| crystal | symmetry | case | functional | remark | result |
|---|---|---|---|---|---|
| Mo-Fe-Ga compound MoFeGa | #107 | (1 0 0)-oriented surface, 7.1 Å thick layer | revPBE | doubtful: it includes the strain energy of another functional's geometry | surface energy 2.57 J m-2 |
| FeB-type LaSi | Pnma | neutral Si vacancy, 32-atom cell | r²SCAN | - | largest displacement magnitude among host-lattice atoms 0.123 angstrom |
| tungsten molybdenum nitride WMo3N4 | #164 | ruthenium substitutional on molybdenum (Ru_{Mo}) (site 2 of 2), on 1 of 12 sublattice sites | rev-vdW-DF2 | - | electronic density of states near the Fermi level (within about 0.4 eV) 0.425 states/eV per atom |
| manganite (HMnO2) | - | - | LDA | - | largest on-site spin moment 3.733 μB |
| scandium gallium aluminum nitride ScGaAlN3 | #156 | (11-20)-oriented surface, 9.2 Å thick layer | PET-OMat-S (machine-learned potential) | - | surface energy 2.02 J m-2 |
| lithium silver fluoride Li2AgF5 | #63 | - | r2SCAN+SOC | doubtful: it includes the strain energy of another functional's geometry | formation enthalpy -2.12 eV atom⁻¹ |
| NaAgSc2Te3Se | #123 | - | GGA-PBEsol | - | calculated bandgap energy 0.00 eV |
| WMoGe2Si2 | - | (100) film, slab thickness of about 8 Å, indexed in the ordered cell, Ge atoms nearest the surface replaced with V | GGA-PBEsol | - | electronic density of states near the Fermi level (within about 0.2 eV) 0.788 states/eV per atom; spin polarization ratio near the Fermi energy 19.28 %; largest on-site spin moment 0.896 μB |
| MoPt2-type VPt2(0 0 1) | #71 | 16.9 Å thick layer | MEAM (force field) | - | surface energy 2.91 J m-2 |
| TlGaSeTe | R3m | sheet, 2 layers | rev-vdW-DF2 | doubtful | valence band maximum below the vacuum level 6.08 eV |
| aluminum tantalum oxide AlTaO4 | - | (001) film, thickness: approx. 10 Å | SCAN | - | calculated bandgap energy 3.41 eV |
| Ni-Au-In compound Ni2AuIn2 | #156 | (11-20)-oriented surface, 8.6 Å thick layer | GGA-PBEsol | - | mean nearest-neighbor separation 2.554 angstrom; slab thickness between the outermost nuclei 6.922 angstrom; shortest interatomic distance 2.506 angstrom |
| Ru-Sn compound RuSn2 | #140 | arsenic substitutional on tin (As_{Sn}), 6.25% As doping | GGA-PBE | - | electronic density of states near the Fermi level (within about 0.4 eV) 0.585 states/eV per atom |
| Zn5S2Se2Te(1 0 0) | #44 | 8.0 Å thick layer | GGA-PBEsol | - | calculated bandgap energy 1.53 eV |
| ScBiSb2Te6 | - | neutral tellurium vacancy defect (Vac_{Te}) (site 2 of 6) in a sheet, periodic cell with 20 atoms | GGA-PBE | doubtful | CBM depth below vacuum 4.62 eV |
| lead telluride PbTe | #194 | (0 1 0)-oriented surface, 3.9 Å thick layer | PET-OMAD-S (machine-learned potential) | - | surface energy 0.42 J m-2 |